- SrTa<sub>2</sub>Nb<sub>2</sub>O<sub>6</sub> (P4/mmm, #123): PBEsol+DMFT largest lasting moment of a d shell in the paramagnet 0.000 μB, largest instantaneous moment of a d shell 1.538 μB
- NbW<sub>2</sub>MoS<sub>8</sub> (Pm, #6), two-dimensional structure, thickness of 2 layers: DFT (LDA) work function 5.93 eV
- RbY<sub>2</sub>TlS<sub>4</sub>(11-20) slab (P-6m2, #187), 6.0-Å-thick slab: HISS calculated band gap 3.09 eV
- wurtzite-stannite Ag2GeS4Zn(010) slab, film thickness 13.9 Å: DFT-PBEsol surface energy 0.24 J/m2
- hexagonal CrSi<sub>2</sub>, substitutional zinc on the silicon site, substitution level 1/18: DFT-r2SCAN net spin moment of the cell 1.949 μB, largest spin moment on one atom 0.621 μB
- MoBiO<sub>4</sub>(010) slab (Pnc2, #30), 5.4-Å-thick slab: optB86b-vdW net magnetic moment 0.00 μB/atom
- 1T-NbS<sub>2</sub> (P-3m1, #164), substitutional oxygen on the sulfur site, substitution level 1/18: GFN1-xTB (tight binding) (remark: doubtful: it relaxed to a cell whose proportions differ from the given one's by over 8%) density of states within about 0.4 eV of the Fermi level 0.865 states/eV per atom
- double perovskite Ba<sub>2</sub>CaTeO<sub>6</sub>: BLYP calculated smallest direct gap 3.654 eV
- InGa<sub>7</sub>As<sub>3</sub>Sb<sub>5</sub> (Pm, #6): DFT-HSE06 calculated widest gap near the Fermi level 0.231 eV, calculated gap between filled and empty levels 0.231 eV
- Au5AgGa2 (I4/mcm), Cu substituting for Ag, 1 in 4: r2SCAN+D3(BJ)-ATM substitution energy 0.10 eV
- MgHgPbGeAs<sub>4</sub> (C2, #5): DFT-r2SCAN volume 27.3 Å³/atom
- Bi<sub>3</sub>GaS<sub>3</sub>Te<sub>3</sub> (Pm, #6): r2SCAN+rVV10 formation energy -0.37 eV/atom
- Y2Cu4GaAl3 (C222), Si substituting for Al (4-fold site), 1 in 9: DFT-PBEsol substitution energy -0.23 eV
- SrMn<sub>2</sub>F<sub>6</sub> (P-31m, #162): DFT-r2SCAN mean electron effective mass 0.54 m_e
- Ba<sub>6</sub>Os<sub>2</sub>N<sub>6</sub>O (R-3, #148), neutral osmium vacancy, supercell of 30 atoms: vdW-DF density of states within about 0.4 eV of the Fermi level 0.605 states/eV per atom, spin polarisation near the Fermi level 3.90 %, net spin moment of the cell 0.551 μB, largest spin moment on one atom 0.199 μB
- Ta<sub>3</sub>WMo<sub>2</sub>(100) slab (Cmmm, #65), 9.2-Å-thick slab: DFT-PBEsol work function 4.78 eV
- Sc<sub>4</sub>Rh<sub>2</sub>NiGa (R-3m, #166): DFT-HSE06 calculated band gap 0.00 eV
- HfFePd<sub>6</sub> (P6<sub>3</sub>/mmc, #194), substitutional cobalt on the palladium site (site 2 of 2), substitution level 1/24: DFT-PBEsol density of states within about 0.4 eV of the Fermi level 0.634 states/eV per atom, spin polarisation near the Fermi level -30.70 %, net spin moment of the cell 17.5 μB, largest spin moment on one atom 3.387 μB
- CuCd2AlSe4 (I-4): DFT-r2SCAN density 5.243 g/cm³, mean distance to the nearest neighbour 2.471 Å, lattice constant a 5.885 Å, lattice constant c 11.55 Å, mean distance from Cd to its 4 nearest neighbours 2.662 Å
- TiPt<sub>2</sub>Al(110) slab (P4/mmm, #123), 4.0-Å-thick slab: HISS+SOC work function 4.56 eV
- Y<sub>6</sub>AsSb<sub>5</sub> (C2/m, #12), neutral yttrium antisite on the antimony site (site 2 of 3), supercell of 36 atoms: DFT (LDA) density of states within about 0.4 eV of the Fermi level 0.350 states/eV per atom
- Ti<sub>2</sub>Mo<sub>3</sub>Si<sub>3</sub>(100) slab (Ibam, #72), 9.6-Å-thick slab: r2SCAN+D3(BJ) work function 3.94 eV
- ScCu<sub>4</sub>P<sub>2</sub>, slab cut parallel to the (11-20) plane, thickness: approx. 8 Å, indexing: ordered cell: DFT-r2SCAN work function 4.28 eV
- La<sub>4</sub>In<sub>3</sub>GaO<sub>12</sub> (P-1, #2): DFT-r2SCAN formation energy -2.87 eV/atom
- AgCu2Al4 (I4mm): DFT-r2SCAN density of states within about 0.4 eV of the Fermi level 0.332 states/eV per atom
- Na<sub>2</sub>AuSn<sub>3</sub> (P6<sub>3</sub>/mmc, #194), substitutional cadmium on the sodium site (6-fold site), substitution level 1/8: PET-OMat-S (machine-learned potential) substitution energy 0.89 eV
- Pd<sub>3</sub>Ni<sub>4</sub>Ge<sub>4</sub> (Imm2, #44), substitutional silicon on the germanium site (9-fold site), substitution level 1/12: DFT-r2SCAN substitution energy -0.60 eV
- SrHfPd<sub>2</sub> (P4/mmm, #123): MACE-MPA-0 (machine-learned potential) elastic constant C44 25.40 GPa, Poisson's ratio (Hill average) 0.288, longitudinal speed of sound in a polycrystal 3.489 km/s, transverse speed of sound in a polycrystal 1.904 km/s, elastic Debye temperature 225.5 K
- spinel ZnSc<sub>2</sub>Se<sub>4</sub>: DFT-r2SCAN mean electron effective mass 0.22 m_e
- Al<sub>4</sub>Te<sub>4</sub>BrClI<sub>2</sub> (P1, #1): DFT (LDA) (remark: doubtful: it includes the strain energy of another functional's geometry) energy of mixing from Al2Te2ClI and Al2Te2BrI in the Cm structure 0.349 meV/atom
- epsilon-Ti<sub>2</sub>N, substitutional potassium on the titanium site, substitution level 1/16: DFT-HSE06 density of states within about 0.4 eV of the Fermi level 0.400 states/eV per atom
- L10 CoPt (P4/mmm), Bi substituting for Co, 1 in 16: DFT-PBEsol lattice constant a 2.685 Å, lattice constant c 3.711 Å, mean distance from the doped site to its 12 nearest neighbours 2.780 Å, change in volume per atom 3.273 %